Relaxed structures from a DFT study of an N vacancy near the interface of pseudomorphic Al0.5Ga0.5N on GaN(0001)

They can include metastable forms and reference structures, such as a clean host or a free molecule. Learned potentials proposed many of the starting structures, and made any amorphous part.

A periodic cell (Al40Ga120N159, charge -2, net moment 1 μB), relaxed in r2SCAN:
319
Lattice="12.7344 0 0 0 11.0283 0 0 0 25.6158" pbc="T T T"
N 0.014 1.841 0.714
N 3.194 1.834 0.671
N 6.383 1.833 0.733
N 9.563 1.834 0.677
N 1.602 4.593 0.67
N 4.791 4.594 0.715
N 7.976 4.594 0.686
N 11.162 4.594 0.714
N 0.013 7.348 0.665
N 3.192 7.351 0.719
N 6.381 7.351 0.684
N 9.568 7.352 0.722
N 1.604 10.108 0.72
N 4.785 10.103 0.678
N 7.974 10.108 0.725
N 11.154 10.107 0.672
Ga 1.609 0.922 1.34
Ga 4.78 0.913 1.333
Ga 11.152 0.915 1.33
Ga 0.02 3.679 1.344
Ga 3.193 3.672 1.326
Ga 6.385 3.678 1.343
Ga 9.563 3.671 1.334
Ga 1.597 6.427 1.331
Ga 4.79 6.433 1.34
Ga 7.968 6.43 1.338
Ga 11.163 6.434 1.341
Ga 0.007 9.183 1.329
Ga 3.198 9.19 1.345
Ga 6.373 9.186 1.337
Ga 9.569 9.192 1.346
Ga 7.979 0.919 1.351
N 1.599 0.92 3.294
N 4.778 0.917 3.292
N 7.968 0.919 3.303
N 11.147 0.917 3.289
N 0.008 3.677 3.296
N 3.187 3.675 3.286
N 6.375 3.677 3.298
N 9.557 3.674 3.291
N 1.595 6.431 3.289
N 4.782 6.434 3.296
N 7.963 6.433 3.294
N 11.151 6.434 3.295
N 0.003 9.188 3.287
N 3.191 9.191 3.298
N 6.371 9.19 3.294
N 9.558 9.191 3.299
Ga 0.004 1.837 3.928
Ga 3.189 1.839 3.931
Ga 6.371 1.838 3.93
Ga 9.558 1.838 3.935
Ga 1.599 4.595 3.931
Ga 4.779 4.595 3.927
Ga 7.965 4.595 3.933
Ga 11.148 4.595 3.93
Ga 0.006 7.352 3.932
Ga 3.187 7.351 3.928
Ga 6.372 7.353 3.934
Ga 9.556 7.352 3.931
Ga 1.595 10.109 3.927
Ga 4.78 10.11 3.935
Ga 7.963 10.108 3.934
Ga 11.149 10.109 3.932
N 3.182 1.84 5.887
N 6.364 1.839 5.887
N 9.548 1.84 5.889
N 12.731 1.839 5.885
N 1.589 4.597 5.887
N 4.772 4.596 5.885
N 7.956 4.597 5.888
N 11.139 4.597 5.886
N 3.181 7.354 5.885
N 6.365 7.354 5.889
N 9.547 7.354 5.887
N 12.732 7.355 5.887
N 1.589 10.111 5.884
N 4.773 10.111 5.89
N 7.956 10.11 5.89
N 11.14 10.111 5.887
Ga 1.589 0.92 6.523
Ga 4.773 0.921 6.527
Ga 7.954 0.92 6.528
Ga 11.139 0.921 6.525
Ga 3.181 3.678 6.524
Ga 6.363 3.677 6.526
Ga 9.546 3.678 6.525
Ga 12.731 3.677 6.523
Ga 1.589 6.436 6.524
Ga 4.772 6.434 6.524
Ga 7.955 6.435 6.527
Ga 11.138 6.435 6.524
Ga 3.18 9.192 6.525
Ga 6.364 9.191 6.529
Ga 9.547 9.192 6.527
Ga 12.732 9.194 6.524
N 1.584 0.921 8.479
N 4.767 0.922 8.482
N 7.948 0.921 8.486
N 11.132 0.922 8.479
N 3.174 3.679 8.478
N 6.356 3.678 8.483
N 9.537 3.679 8.48
N 12.723 3.678 8.481
N 1.583 6.439 8.479
N 4.767 6.435 8.481
N 7.948 6.436 8.483
N 11.131 6.438 8.48
N 3.175 9.195 8.483
N 6.357 9.192 8.485
N 9.54 9.193 8.485
N 12.726 9.197 8.479
Ga 3.175 1.842 9.117
Ga 6.355 1.841 9.126
Ga 9.541 1.841 9.118
Ga 12.724 1.837 9.114
Ga 1.582 4.6 9.113
Ga 4.763 4.598 9.12
Ga 7.946 4.598 9.121
Ga 11.127 4.599 9.114
Ga 3.176 7.356 9.118
Ga 6.356 7.355 9.123
Ga 9.537 7.354 9.121
Ga 12.723 7.359 9.112
Ga 1.582 10.113 9.121
Ga 4.767 10.114 9.123
Ga 7.947 10.111 9.124
Ga 11.133 10.113 9.118
N 3.17 1.844 11.07
N 6.346 1.843 11.085
N 9.534 1.843 11.074
N 12.716 1.834 11.07
N 1.572 4.604 11.066
N 4.753 4.598 11.075
N 7.936 4.6 11.078
N 11.113 4.601 11.069
N 3.171 7.359 11.074
N 6.348 7.356 11.079
N 9.527 7.355 11.08
N 12.714 7.365 11.065
N 1.576 10.114 11.079
N 4.762 10.117 11.079
N 7.938 10.111 11.084
N 11.127 10.116 11.074
Ga 1.58 0.927 11.711
Ga 4.754 0.925 11.728
Ga 7.941 0.924 11.712
Ga 11.123 0.923 11.718
Ga 3.162 3.681 11.715
Ga 6.341 3.683 11.721
Ga 9.525 3.68 11.718
Ga 12.708 3.677 11.685
Ga 1.573 6.448 11.7
Ga 4.757 6.431 11.72
Ga 7.936 6.436 11.724
Ga 11.126 6.44 11.703
Ga 3.17 9.196 11.713
Ga 6.346 9.19 11.727
Ga 9.535 9.196 11.71
Ga 12.717 9.199 11.719
N 12.721 3.691 13.624
N 4.72 0.912 13.694
N 7.97 0.939 13.665
N 11.09 0.908 13.685
N 1.61 0.95 13.665
N 3.113 3.67 13.669
N 6.359 3.701 13.674
N 9.486 3.662 13.683
N 1.538 6.448 13.652
N 4.781 6.441 13.673
N 7.902 6.42 13.691
N 11.152 6.461 13.655
N 3.197 9.217 13.667
N 6.313 9.169 13.696
N 9.564 9.214 13.664
N 12.687 9.19 13.685
Al 1.541 4.619 14.209
Ga 6.348 1.845 14.289
Al 9.529 1.843 14.269
Ga 12.72 1.848 14.275
Al 3.162 1.868 14.291
Ga 4.721 4.584 14.331
Al 7.924 4.597 14.272
Ga 11.115 4.602 14.27
Al 6.335 7.344 14.286
Ga 3.167 7.356 14.283
Ga 9.528 7.356 14.28
Al 12.713 7.367 14.259
Ga 1.58 10.127 14.291
Al 4.755 10.118 14.276
Ga 7.938 10.111 14.285
Al 11.124 10.119 14.268
N 1.41 4.654 16.042
N 9.5 1.821 16.164
N 0.018 1.865 16.235
N 3.139 1.851 16.178
N 6.387 1.851 16.241
N 7.888 4.577 16.16
N 11.115 4.624 16.225
N 6.296 7.313 16.183
N 3.197 7.37 16.242
N 9.552 7.375 16.238
N 12.664 7.37 16.151
N 4.729 10.093 16.167
N 7.969 10.12 16.244
N 11.091 10.103 16.163
N 4.729 4.576 16.285
N 1.614 10.149 16.255
Ga 4.748 0.93 16.805
Al 7.949 0.918 16.808
Ga 11.126 0.926 16.804
Al 1.61 0.96 16.824
Al 6.33 3.675 16.826
Ga 9.504 3.677 16.808
Al 12.694 3.701 16.767
Ga 1.546 6.444 16.769
Al 4.739 6.385 16.85
Ga 7.925 6.422 16.813
Al 11.124 6.447 16.792
Al 3.179 9.192 16.809
Ga 6.337 9.171 16.814
Al 9.541 9.196 16.803
Ga 12.715 9.209 16.806
Ga 2.953 3.735 16.984
N 8.018 0.914 18.701
N 1.703 1.003 18.724
N 6.496 3.667 18.696
N 12.711 3.7 18.667
N 4.79 6.347 18.741
N 1.544 6.439 18.735
N 11.175 6.466 18.688
N 3.228 9.194 18.702
N 9.595 9.209 18.697
N 4.793 0.861 18.761
N 11.131 0.902 18.765
N 9.529 3.653 18.769
N 7.934 6.404 18.774
N 6.337 9.128 18.774
N 12.718 9.197 18.768
Al 1.58 4.582 19.164
Ga 6.403 1.837 19.336
Al 9.561 1.831 19.33
Ga 0.036 1.855 19.319
Al 7.976 4.584 19.344
Ga 11.139 4.609 19.327
Ga 3.207 7.317 19.328
Al 6.339 7.287 19.34
Ga 9.556 7.357 19.331
Al 12.732 7.364 19.32
Ga 1.632 10.143 19.331
Al 4.785 10.081 19.334
Ga 7.966 10.093 19.332
Al 11.147 10.113 19.331
Al 3.334 1.921 19.381
Ga 4.74 4.311 19.427
N 1.611 4.544 21.113
N 9.537 1.813 21.226
N 7.961 4.57 21.241
N 6.354 7.329 21.235
N 12.716 7.324 21.214
N 4.759 10.079 21.23
N 11.122 10.084 21.225
N 3.17 1.793 21.267
N 0.051 1.85 21.285
N 6.427 1.85 21.309
N 11.202 4.614 21.291
N 3.233 7.362 21.296
N 9.599 7.367 21.296
N 1.639 10.121 21.295
N 8.007 10.12 21.297
N 4.882 4.628 21.419
Al 0.048 3.677 21.82
Ga 3.23 3.67 21.839
Ga 1.61 6.399 21.817
Al 1.613 0.913 21.861
Ga 4.798 0.903 21.873
Al 7.986 0.914 21.864
Ga 11.156 0.912 21.855
Al 6.417 3.674 21.9
Ga 9.574 3.667 21.864
Al 4.807 6.435 21.878
Ga 7.966 6.422 21.867
Al 11.165 6.433 21.856
Ga 0.01 9.177 21.852
Al 3.203 9.184 21.859
Ga 6.377 9.177 21.862
Al 9.571 9.188 21.862
N 0.066 3.699 23.727
N 1.64 0.934 23.758
N 4.763 0.892 23.832
N 8.019 0.933 23.761
N 11.128 0.897 23.817
N 3.164 3.653 23.816
N 6.442 3.683 23.792
N 9.544 3.652 23.824
N 1.573 6.399 23.792
N 7.943 6.41 23.829
N 4.828 6.468 23.778
N 11.195 6.451 23.751
N 3.233 9.209 23.756
N 6.352 9.169 23.825
N 9.605 9.207 23.757
N 12.716 9.164 23.814
Ga 0.024 1.844 24.376
Al 3.197 1.835 24.385
Ga 6.396 1.831 24.399
Al 9.569 1.832 24.395
Al 1.612 4.588 24.386
Ga 4.802 4.597 24.368
Al 7.985 4.59 24.407
Ga 11.177 4.594 24.375
Al 0.018 7.343 24.38
Ga 3.199 7.351 24.38
Al 6.382 7.351 24.403
Ga 9.574 7.352 24.387
Ga 1.611 10.109 24.384
Al 4.788 10.101 24.397
Ga 7.982 10.108 24.389
Al 11.158 10.104 24.39

A periodic cell (Al40Ga120N159, charge -2, net moment 1 μB), relaxed in r2SCAN:
319
Lattice="12.7344 0 0 0 11.0283 0 0 0 25.6158" pbc="T T T"
N 3.186 1.849 0.67
N 6.372 1.848 0.72
N 0.008 1.85 0.714
N 9.554 1.85 0.674
N 1.595 4.608 0.671
N 4.783 4.611 0.714
N 7.966 4.609 0.683
N 11.15 4.609 0.723
N 0.002 7.365 0.676
N 3.187 7.371 0.73
N 6.375 7.369 0.685
N 9.559 7.367 0.724
N 1.597 10.127 0.713
N 4.777 10.125 0.669
N 7.967 10.124 0.722
N 11.145 10.121 0.674
Ga 1.602 0.936 1.343
Ga 4.772 0.93 1.333
Ga 7.968 0.935 1.345
Ga 11.143 0.929 1.33
Ga 0.012 3.691 1.341
Ga 3.185 3.688 1.326
Ga 6.376 3.692 1.339
Ga 9.552 3.685 1.335
Ga 1.59 6.442 1.333
Ga 4.786 6.449 1.341
Ga 7.96 6.444 1.338
Ga 11.153 6.449 1.347
Ga 0 9.201 1.33
Ga 3.192 9.211 1.344
Ga 6.365 9.205 1.334
Ga 9.561 9.206 1.347
N 1.596 0.927 3.296
N 4.775 0.925 3.29
N 7.964 0.927 3.298
N 11.143 0.924 3.288
N 0.004 3.683 3.296
N 3.184 3.681 3.286
N 6.372 3.683 3.295
N 9.552 3.681 3.292
N 1.591 6.438 3.29
N 4.78 6.441 3.296
N 7.961 6.439 3.295
N 11.147 6.441 3.3
N 0.001 9.196 3.288
N 3.188 9.2 3.297
N 6.367 9.198 3.292
N 9.555 9.198 3.299
Ga 0.001 1.843 3.929
Ga 3.186 1.846 3.932
Ga 6.368 1.844 3.929
Ga 9.554 1.844 3.934
Ga 1.595 4.601 3.931
Ga 4.777 4.6 3.927
Ga 7.962 4.601 3.933
Ga 11.145 4.6 3.93
Ga 0.003 7.359 3.933
Ga 3.185 7.357 3.927
Ga 6.37 7.359 3.933
Ga 9.553 7.357 3.933
Ga 1.593 10.115 3.929
Ga 4.778 10.117 3.935
Ga 7.96 10.115 3.931
Ga 11.146 10.116 3.933
N 3.183 1.837 5.887
N 6.366 1.837 5.886
N 9.55 1.838 5.889
N 12.732 1.837 5.886
N 1.591 4.594 5.887
N 4.774 4.594 5.884
N 7.959 4.595 5.889
N 11.141 4.594 5.887
N -0.001 7.351 5.888
N 3.182 7.351 5.884
N 6.367 7.351 5.888
N 9.55 7.351 5.89
N 1.59 10.108 5.886
N 4.775 10.108 5.889
N 7.958 10.108 5.888
N 11.141 10.109 5.888
Ga 1.59 0.917 6.524
Ga 4.775 0.918 6.524
Ga 7.958 0.918 6.526
Ga 11.141 0.918 6.525
Ga 3.183 3.675 6.524
Ga 6.366 3.675 6.524
Ga 9.55 3.675 6.527
Ga 12.732 3.675 6.524
Ga 1.591 6.432 6.525
Ga 4.774 6.431 6.524
Ga 7.958 6.431 6.528
Ga 11.141 6.431 6.528
Ga 3.182 9.187 6.523
Ga 6.367 9.188 6.526
Ga 9.549 9.189 6.527
Ga 12.732 9.188 6.525
N 1.587 0.91 8.481
N 4.774 0.91 8.479
N 7.957 0.911 8.484
N 11.137 0.911 8.48
N 3.181 3.668 8.478
N 6.364 3.67 8.481
N 9.547 3.669 8.484
N 12.729 3.67 8.481
N 1.589 6.425 8.48
N 4.772 6.424 8.482
N 7.956 6.424 8.485
N 11.139 6.424 8.486
N 3.181 9.179 8.48
N 6.367 9.18 8.481
N 9.547 9.181 8.486
N 12.729 9.18 8.48
Ga 3.182 1.829 9.113
Ga 6.365 1.832 9.118
Ga 9.548 1.831 9.121
Ga 12.727 1.831 9.115
Ga 1.589 4.587 9.116
Ga 4.771 4.586 9.12
Ga 7.955 4.587 9.123
Ga 11.137 4.585 9.124
Ga 3.18 7.34 9.122
Ga 6.364 7.342 9.122
Ga 9.546 7.343 9.124
Ga 12.732 7.342 9.12
Ga 1.587 10.096 9.114
Ga 4.774 10.098 9.112
Ga 7.954 10.1 9.122
Ga 11.14 10.102 9.119
N 3.179 1.82 11.066
N 6.363 1.828 11.075
N 9.546 1.828 11.077
N 12.719 1.826 11.071
N 1.586 4.58 11.069
N 4.766 4.578 11.075
N 7.952 4.581 11.08
N 11.132 4.579 11.083
N 3.176 7.331 11.081
N 6.361 7.334 11.079
N 9.541 7.336 11.084
N 12.73 7.335 11.076
N 1.582 10.085 11.069
N 4.773 10.089 11.064
N 7.95 10.095 11.081
N 11.137 10.097 11.075
Ga 1.578 0.899 11.686
Ga 4.776 0.898 11.7
Ga 7.953 0.908 11.711
Ga 11.133 0.905 11.72
Ga 3.175 3.658 11.714
Ga 6.355 3.665 11.721
Ga 9.54 3.663 11.729
Ga 12.731 3.663 11.711
Ga 1.585 6.412 11.723
Ga 4.769 6.41 11.72
Ga 7.95 6.415 11.726
Ga 11.137 6.417 11.713
Ga 3.179 9.173 11.702
Ga 6.359 9.17 11.718
Ga 9.545 9.177 11.711
Ga 12.725 9.171 11.717
N 1.596 0.905 13.626
N 4.756 0.869 13.653
N 7.984 0.922 13.665
N 11.101 0.885 13.687
N 3.141 3.622 13.67
N 9.508 3.645 13.698
N 0.027 3.678 13.664
N 6.377 3.682 13.675
N 1.556 6.388 13.689
N 4.797 6.416 13.674
N 7.922 6.393 13.693
N 11.166 6.429 13.668
N 6.333 9.145 13.683
N 12.691 9.147 13.682
N 3.21 9.186 13.653
N 9.575 9.191 13.665
Al 3.176 1.787 14.211
Ga 6.357 1.827 14.283
Al 9.542 1.823 14.273
Ga 12.731 1.822 14.275
Al 1.6 4.562 14.286
Ga 4.737 4.557 14.334
Al 7.938 4.575 14.288
Ga 11.142 4.574 14.294
Ga 3.181 7.331 14.283
Al 6.356 7.324 14.273
Ga 9.544 7.334 14.286
Al 12.73 7.327 14.269
Ga 1.585 10.086 14.269
Al 4.772 10.085 14.259
Ga 7.951 10.094 14.282
Al 11.136 10.092 14.267
N 3.139 1.661 16.047
N 0.024 1.841 16.235
N 6.384 1.848 16.241
N 9.508 1.809 16.166
N 1.567 4.548 16.171
N 7.896 4.557 16.185
N 6.327 7.306 16.162
N 12.693 7.307 16.16
N 3.207 7.352 16.235
N 9.574 7.356 16.245
N 4.748 10.047 16.151
N 1.602 10.079 16.224
N 7.982 10.117 16.241
N 11.102 10.078 16.163
N 4.734 4.565 16.29
N 11.17 4.59 16.257
Al 1.586 0.876 16.77
Ga 4.758 0.88 16.77
Al 7.949 0.92 16.806
Ga 11.129 0.908 16.804
Al 0.03 3.67 16.823
Ga 9.527 3.664 16.817
Ga 1.589 6.398 16.798
Al 4.763 6.404 16.825
Ga 7.938 6.414 16.816
Al 11.143 6.419 16.807
Al 3.183 9.171 16.796
Ga 6.355 9.159 16.808
Al 9.548 9.185 16.804
Ga 12.716 9.158 16.803
Al 6.311 3.675 16.85
Ga 3.1 3.455 16.982
N 1.587 0.885 18.669
N 4.749 0.894 18.736
N 7.985 0.966 18.699
N 0.112 3.725 18.722
N 6.319 3.738 18.739
N 11.177 6.455 18.7
N 4.846 6.554 18.694
N 3.216 9.227 18.69
N 9.584 9.221 18.698
N 11.106 0.918 18.765
N 9.512 3.674 18.777
N 7.93 6.428 18.776
N 1.56 6.458 18.755
N 6.35 9.199 18.769
N 12.684 9.166 18.764
Al 3.152 1.836 19.171
Ga 0.021 1.858 19.319
Ga 6.348 1.886 19.328
Al 9.54 1.853 19.332
Al 7.91 4.604 19.341
Ga 11.176 4.602 19.335
Ga 3.208 7.373 19.331
Al 6.378 7.381 19.344
Ga 9.56 7.361 19.335
Al 12.726 7.353 19.331
Ga 1.588 10.094 19.327
Al 4.771 10.116 19.322
Ga 7.967 10.141 19.331
Al 11.136 10.12 19.328
Al 1.741 4.663 19.369
Ga 4.533 4.706 19.428
N 3.143 1.879 21.117
N 9.519 1.836 21.227
N 7.939 4.596 21.235
N 6.348 7.37 21.24
N 12.706 7.35 21.227
N 4.741 10.117 21.218
N 11.111 10.106 21.222
N 0.031 1.874 21.285
N 6.402 1.88 21.296
N 1.551 4.6 21.258
N 11.18 4.63 21.298
N 3.227 7.397 21.305
N 9.591 7.388 21.299
N 1.628 10.147 21.291
N 7.999 10.152 21.296
N 4.864 4.673 21.423
Al 1.61 0.957 21.822
Ga 4.754 0.957 21.82
Ga 3.206 3.72 21.837
Al 7.964 0.944 21.86
Ga 11.139 0.932 21.855
Al 0.009 3.696 21.859
Al 6.391 3.706 21.879
Ga 9.55 3.691 21.858
Ga 7.956 6.448 21.867
Ga 1.596 6.455 21.868
Al 4.801 6.479 21.899
Al 11.155 6.452 21.863
Al 3.193 9.217 21.86
Ga 6.364 9.22 21.862
Al 9.56 9.211 21.861
Ga 12.731 9.205 21.858
N 1.642 0.966 23.728
N 4.738 0.925 23.794
N 11.115 0.915 23.816
N 8.002 0.957 23.756
N 0.04 3.712 23.757
N 3.156 3.671 23.815
N 6.427 3.707 23.779
N 9.527 3.674 23.822
N 1.565 6.436 23.828
N 7.931 6.432 23.829
N 4.819 6.497 23.791
N 11.186 6.471 23.759
N 3.224 9.236 23.755
N 6.34 9.198 23.823
N 9.593 9.228 23.757
N 12.706 9.19 23.819
Ga 0.015 1.857 24.375
Al 3.187 1.861 24.387
Ga 6.375 1.855 24.382
Al 9.555 1.854 24.392
Al 1.598 4.608 24.385
Ga 4.792 4.619 24.367
Al 7.968 4.61 24.402
Ga 11.156 4.613 24.387
Al 0.004 7.369 24.395
Ga 3.192 7.383 24.397
Al 6.375 7.378 24.406
Ga 9.563 7.372 24.388
Ga 1.603 10.139 24.374
Al 4.776 10.135 24.385
Ga 7.972 10.133 24.387
Al 11.146 10.125 24.392

A periodic cell (Al40Ga120N159, net moment 1 μB), relaxed in r2SCAN:
319
Lattice="12.7344 0 0 0 11.0283 0 0 0 25.6158" pbc="T T T"
N 0.008 1.845 0.721
N 3.187 1.843 0.678
N 6.373 1.842 0.728
N 9.555 1.842 0.681
N 1.596 4.6 0.678
N 4.783 4.602 0.724
N 7.965 4.601 0.686
N 11.152 4.601 0.725
N 0.005 7.356 0.678
N 3.188 7.361 0.729
N 6.373 7.36 0.687
N 9.559 7.359 0.728
N 1.598 10.118 0.721
N 4.778 10.116 0.678
N 7.967 10.116 0.728
N 11.146 10.114 0.679
Ga 1.602 0.928 1.348
Ga 4.774 0.922 1.339
Ga 11.143 0.921 1.335
Ga 0.012 3.684 1.348
Ga 3.185 3.679 1.335
Ga 6.377 3.685 1.348
Ga 9.553 3.678 1.339
Ga 1.591 6.435 1.338
Ga 4.786 6.442 1.348
Ga 7.96 6.437 1.341
Ga 11.154 6.441 1.349
Ga 0 9.193 1.335
Ga 3.193 9.201 1.348
Ga 6.366 9.195 1.339
Ga 7.969 0.927 1.351
Ga 9.562 9.199 1.35
N 1.596 0.923 3.302
N 4.775 0.921 3.296
N 7.963 0.923 3.304
N 11.143 0.921 3.295
N 0.004 3.68 3.302
N 3.184 3.678 3.295
N 6.371 3.68 3.303
N 9.552 3.678 3.297
N 1.592 6.434 3.296
N 4.779 6.437 3.303
N 7.96 6.435 3.299
N 11.147 6.437 3.303
N 0.001 9.192 3.294
N 3.187 9.195 3.303
N 6.367 9.193 3.297
N 9.555 9.194 3.304
Ga 0.001 1.84 3.932
Ga 3.186 1.842 3.936
Ga 6.368 1.841 3.932
Ga 9.554 1.841 3.936
Ga 1.595 4.598 3.935
Ga 4.777 4.597 3.931
Ga 7.962 4.598 3.936
Ga 11.144 4.597 3.933
Ga 0.003 7.355 3.936
Ga 3.185 7.354 3.931
Ga 6.37 7.356 3.936
Ga 9.553 7.354 3.934
Ga 1.593 10.112 3.932
Ga 4.778 10.113 3.937
Ga 7.96 10.112 3.933
Ga 11.146 10.112 3.935
N 3.183 1.838 5.891
N 6.366 1.838 5.89
N 9.55 1.838 5.892
N 12.733 1.838 5.889
N 1.591 4.595 5.891
N 4.774 4.595 5.889
N 7.958 4.595 5.892
N 11.141 4.595 5.89
N -0.001 7.352 5.892
N 3.183 7.352 5.889
N 6.367 7.352 5.892
N 9.55 7.352 5.891
N 1.591 10.109 5.889
N 4.775 10.109 5.893
N 7.958 10.109 5.891
N 11.142 10.109 5.891
Ga 1.59 0.918 6.525
Ga 4.775 0.919 6.526
Ga 7.957 0.918 6.526
Ga 11.141 0.919 6.525
Ga 3.183 3.676 6.525
Ga 6.365 3.676 6.525
Ga 9.55 3.676 6.526
Ga 12.733 3.676 6.525
Ga 1.591 6.433 6.525
Ga 4.774 6.432 6.525
Ga 7.958 6.433 6.527
Ga 11.141 6.432 6.526
Ga -0.001 9.19 6.525
Ga 3.182 9.189 6.525
Ga 6.367 9.189 6.526
Ga 9.549 9.19 6.526
N 1.587 0.915 8.482
N 4.772 0.916 8.481
N 7.954 0.916 8.484
N 11.138 0.916 8.481
N 3.179 3.673 8.481
N 6.362 3.673 8.483
N 9.546 3.673 8.482
N 12.729 3.673 8.483
N 1.588 6.43 8.481
N 4.771 6.429 8.483
N 7.954 6.429 8.483
N 11.138 6.43 8.484
N 3.179 9.185 8.483
N 6.364 9.186 8.482
N 9.546 9.187 8.484
N 12.73 9.187 8.481
Ga 3.18 1.835 9.114
Ga 6.362 1.835 9.119
Ga 9.547 1.836 9.116
Ga 12.728 1.834 9.116
Ga 1.588 4.592 9.115
Ga 4.77 4.591 9.118
Ga 7.954 4.592 9.119
Ga 11.136 4.591 9.119
Ga 3.179 7.347 9.119
Ga 6.363 7.348 9.118
Ga 9.545 7.348 9.119
Ga 12.731 7.349 9.116
Ga 1.587 10.104 9.116
Ga 4.773 10.105 9.114
Ga 7.953 10.105 9.119
Ga 11.139 10.106 9.115
N 3.179 1.831 11.069
N 6.359 1.834 11.078
N 9.545 1.834 11.072
N 12.723 1.831 11.073
N 1.586 4.59 11.07
N 4.765 4.587 11.076
N 7.951 4.589 11.075
N 11.131 4.587 11.078
N 3.176 7.342 11.079
N 6.36 7.344 11.075
N 9.54 7.345 11.078
N 12.729 7.346 11.071
N 1.583 10.099 11.073
N 4.772 10.102 11.069
N 7.949 10.102 11.077
N 11.137 10.104 11.071
Ga 1.584 0.912 11.697
Ga 4.769 0.91 11.71
Ga 7.952 0.914 11.705
Ga 11.133 0.912 11.714
Ga 3.174 3.668 11.713
Ga 6.356 3.673 11.713
Ga 9.539 3.669 11.718
Ga 12.728 3.671 11.704
Ga 1.583 6.425 11.715
Ga 4.769 6.422 11.713
Ga 7.949 6.425 11.718
Ga 11.136 6.427 11.705
Ga 3.179 9.183 11.702
Ga 6.358 9.181 11.716
Ga 9.545 9.185 11.705
Ga 12.725 9.182 11.713
N 1.609 0.925 13.648
N 4.742 0.889 13.674
N 7.981 0.93 13.659
N 11.101 0.894 13.681
N 3.138 3.644 13.675
N 0.021 3.687 13.657
N 6.378 3.691 13.67
N 9.506 3.652 13.686
N 1.553 6.406 13.681
N 4.796 6.431 13.67
N 7.919 6.406 13.685
N 11.164 6.443 13.658
N 3.208 9.199 13.655
N 6.329 9.159 13.682
N 9.574 9.201 13.658
N 12.694 9.163 13.679
Al 3.175 1.823 14.246
Ga 6.36 1.834 14.277
Al 9.541 1.832 14.264
Ga 12.727 1.831 14.27
Al 1.587 4.583 14.263
Ga 4.745 4.574 14.31
Al 7.942 4.587 14.271
Ga 11.134 4.588 14.277
Ga 3.179 7.344 14.276
Al 6.357 7.338 14.268
Ga 9.542 7.345 14.276
Al 12.726 7.343 14.26
Ga 1.585 10.1 14.27
Al 4.769 10.099 14.259
Ga 7.951 10.102 14.275
Al 11.134 10.102 14.261
N 3.142 1.764 16.124
N 0.021 1.848 16.231
N 9.508 1.814 16.159
N 6.388 1.852 16.237
N 1.54 4.573 16.155
N 7.903 4.568 16.168
N 11.159 4.604 16.238
N 6.323 7.317 16.162
N 12.691 7.325 16.155
N 3.207 7.362 16.234
N 9.572 7.363 16.236
N 1.61 10.108 16.229
N 4.74 10.073 16.155
N 7.981 10.121 16.235
N 11.102 10.085 16.157
N 4.748 4.579 16.28
Al 1.585 0.904 16.782
Ga 4.764 0.901 16.779
Al 7.954 0.919 16.8
Ga 11.125 0.91 16.799
Al 6.34 3.675 16.821
Ga 9.526 3.667 16.805
Al 12.732 3.673 16.795
Ga 1.58 6.423 16.785
Al 4.765 6.418 16.814
Ga 7.941 6.422 16.808
Al 11.139 6.429 16.797
Al 3.183 9.184 16.795
Ga 6.354 9.172 16.803
Al 9.548 9.188 16.798
Ga 12.717 9.176 16.798
Ga 3.099 3.589 16.922
N 1.607 0.916 18.681
N 4.743 0.91 18.745
N 7.989 0.948 18.695
N 0.045 3.701 18.695
N 6.385 3.712 18.713
N 1.57 6.42 18.749
N 4.828 6.487 18.7
N 11.179 6.453 18.692
N 3.218 9.214 18.691
N 9.585 9.214 18.693
N 11.107 0.903 18.761
N 9.514 3.662 18.766
N 7.93 6.421 18.769
N 6.339 9.184 18.764
N 12.697 9.164 18.76
Ga 0.003 1.842 19.326
Al 3.165 1.798 19.275
Al 9.543 1.84 19.332
Ga 6.372 1.862 19.335
Al 1.59 4.62 19.319
Al 7.946 4.601 19.34
Ga 11.145 4.603 19.334
Al 12.728 7.348 19.328
Ga 3.207 7.36 19.334
Al 6.373 7.363 19.34
Ga 9.56 7.36 19.334
Ga 1.593 10.096 19.332
Al 4.772 10.109 19.327
Ga 7.968 10.123 19.333
Al 11.137 10.108 19.33
Ga 4.723 4.622 19.385
N 9.521 1.825 21.225
N 3.148 1.85 21.17
N 1.574 4.573 21.202
N 7.939 4.584 21.232
N 12.71 7.334 21.22
N 6.345 7.351 21.233
N 4.742 10.104 21.219
N 11.113 10.093 21.222
N 0.033 1.861 21.286
N 6.405 1.868 21.297
N 11.185 4.62 21.293
N 3.226 7.381 21.297
N 9.592 7.377 21.296
N 1.629 10.136 21.291
N 7.998 10.138 21.295
N 4.849 4.644 21.368
Al 1.6 0.935 21.848
Ga 4.771 0.932 21.849
Al 7.969 0.93 21.866
Ga 11.137 0.918 21.862
Al 0.013 3.681 21.856
Ga 3.205 3.695 21.854
Al 6.395 3.69 21.883
Ga 9.553 3.678 21.866
Ga 1.598 6.437 21.859
Ga 7.958 6.438 21.87
Al 11.155 6.442 21.865
Al 4.798 6.461 21.887
Al 3.194 9.204 21.864
Ga 6.366 9.202 21.866
Al 9.561 9.199 21.865
Ga 12.731 9.191 21.862
N 1.639 0.952 23.744
N 4.742 0.912 23.81
N 8.002 0.947 23.76
N 11.116 0.906 23.82
N 0.047 3.705 23.751
N 3.157 3.663 23.815
N 6.421 3.7 23.776
N 9.528 3.663 23.825
N 1.566 6.418 23.816
N 7.932 6.422 23.829
N 4.819 6.474 23.777
N 11.187 6.461 23.759
N 3.225 9.221 23.758
N 6.339 9.184 23.824
N 9.594 9.218 23.76
N 12.707 9.177 23.82
Ga 0.014 1.849 24.384
Al 3.187 1.847 24.396
Ga 6.379 1.846 24.392
Al 9.556 1.843 24.399
Al 1.599 4.599 24.396
Ga 4.792 4.608 24.384
Al 7.968 4.601 24.406
Ga 11.158 4.605 24.389
Al 0.005 7.356 24.396
Ga 3.194 7.366 24.395
Al 6.374 7.364 24.406
Ga 9.564 7.363 24.392
Ga 1.603 10.123 24.385
Al 4.777 10.119 24.395
Ga 7.972 10.121 24.392
Al 11.146 10.114 24.398
